Crystal	Case	Functional	Remark	Thermodynamic charge transition level ε(+1/0) referenced to the In0.5Ga0.5As valence band maximum [eV]
a regular As-As bond with added O near the interface of Al2O3 on As-terminated In0.5Ga0.5As(001)	1.2 Å into the In0.5Ga0.5As from interface 1, the upper As-terminated (001) face of In0.5Ga0.5As against Al2O3	r²SCAN	one site in one model; one charge is only metastable; includes a wider rearrangement of the stack; the same calculation in HSE06 missed its lab check	-0.15